HSE06 ΔSCF on r²SCAN+rVV10 geometries run on (101) face of alpha-cristobalite SiO2 carrying 4.9 hydroxyls per square nanometre as single silanols, O atom (in C10H24N3O3W; bonded to 2 O) of the adsorbed product of the step O-W(NtBu)2(NMe2)* + O3 → O-W(NtBu)2(NMeCH2-OOOH)* (earlier: W(NtBu)2(NMe2)2 binds at O-H and loses NMe2 as HNMe2), θ = 0.61 nm⁻² (remark: its lab check passed, but had no case like this; the product may have lower forms; less sure, as electrons probably drifted into a level that the hole pulls down) finished: core-level O 1s binding energy (from the vacuum level of the adsorbate-free surface, calibrated to one measured line) = 541.03 eV, core-level O 1s binding-energy shift (relative to the substrate's own line) = 3.08 eV
r²SCAN ΔSCF on r²SCAN+rVV10 geometries run on monoclinic HfO2(-111) hydroxylated to 2.3 bridged and 2.3 terminal OH groups/nm², O atom (bonded to H and C, and to Hf of the surface; donating 2 H bonds to O) of intact adsorbed 2,2,6,6-tetramethyl-3,5-heptanedione (enol), θ = 0.57 nm⁻² (remark: its lab check passed, but had no case like this; at best metastable, as a reacted form is lower) finished: core-level O 1s binding energy (from the vacuum level of the adsorbate-free surface, calibrated to one measured line) = 538.94 eV, core-level O 1s binding-energy shift (relative to the substrate's own line) = 3.73 eV, initial-state part of the O 1s shift (relative to the substrate's own line) = 2.64 eV, final-state (screening) part of the O 1s shift (relative to the substrate's own line) = 1.09 eV
r²SCAN ΔSCF on r²SCAN+rVV10 geometries run on hydroxylated m-ZrO2(001) at a bridging OH coverage of 7.5 nm⁻², surface O atom (bonded to 2 Zr, and to Al of the adsorbate; 0.7 Å below the adsorbate-free surface's top heavy atom) beside the adsorbed product of the step O-H* + AlMe2(OiPr) → O-AlMe(OiPr)* + CH4, θ = 0.93 nm⁻² (remark: its lab check passed, but had no case like this; the product may have lower forms) finished: core-level O 1s binding energy (from the vacuum level of the adsorbate-free surface, calibrated to one measured line) = 534.92 eV, core-level O 1s binding-energy shift (relative to the substrate's own line) = -0.10 eV, initial-state part of the O 1s shift (relative to the substrate's own line) = -0.53 eV, final-state (screening) part of the O 1s shift (relative to the substrate's own line) = 0.43 eV
r²SCAN ΔSCF on r²SCAN+rVV10 geometries run on Ge(100)-(2×1), with one OH and one H on each dimer, and every OH on the same side of the row, surface O atom (bonded to Ge, and to Si of the adsorbate; level with the adsorbate-free surface's top heavy atom) beside the adsorbed product of the step O-H* + SiH2(NEt2)2 → O-SiH2(NEt2)* + HNEt2, coverage 0.78 per nm² (remark: its lab check passed, but had no case like this; the product may have lower forms) finished: core-level O 1s binding energy (from the vacuum level of the adsorbate-free surface, calibrated to one measured line) = 535.67 eV
r²SCAN ΔSCF on r²SCAN+rVV10 geometries run on surface-hydroxylated (0001) α-Al2O3 (areal density of bridging OH = 15.3 nm⁻²), surface O atom (bonded to H and 2 Al, and to Fe of the adsorbate; donating 2 H bonds to O; 0.1 Å above the adsorbate-free surface's top heavy atom) beside the adsorbed product of the step Fe(CO)5 → Fe(CO)4* + CO, θ = 0.73 nm⁻² (remark: its lab check passed, but had no case like this; the product may have lower forms; less sure, as electrons probably drifted into a level that the hole pulls down) finished: core-level O 1s binding energy (from the vacuum level of the adsorbate-free surface, calibrated to one measured line) = 535.89 eV, core-level O 1s binding-energy shift (relative to the substrate's own line) = 1.65 eV, final-state (screening) part of the O 1s shift (relative to the substrate's own line) = 0.22 eV
PBEsol ΔSCF on r²SCAN+rVV10 geometries run on hydroxylated (0001) surface of hexagonal La2O3 with 10.0 OH groups per nm², surface O atom (bonded to H and 3 La, and to Hf of the adsorbate; donating an H bond to N; 0.2 Å below the adsorbate-free surface's top heavy atom) beside the adsorbed product of the step O-Hf(NEtMe)3* + H2O → O-Hf(NEtMe)2(OH)* + HNEtMe (earlier: Hf(NEtMe)4 binds at O-H and loses NEtMe as HNEtMe), θ = 0.83 nm⁻² (remark: its lab check passed, but had no case like this; one of several forms of this termination; the surface is metastable, as it has a lower form; the product may have lower forms; a little less sure, as it converged slowly) finished: core-level O 1s binding energy (from the vacuum level of the adsorbate-free surface, calibrated to one measured line) = 533.91 eV